hybrid DFT (HSE06) run on tetragonal CaAgInSi2 [I-4m2] finished: calculated energy band gap = 0.0 eV
MACE-MPA-0 (machine-learned potential) run on rhombohedral Cd2Hg5Te7 [R3m] finished: c44 = 11.58 GPa, Poisson's ratio (Voigt–Reuss–Hill average) = 0.332, isotropic aggregate V_P = 2.826 km s⁻¹, v_t (polycrystal) = 1.417 km s⁻¹, elastic-constant Debye temperature T_D = 142.1 K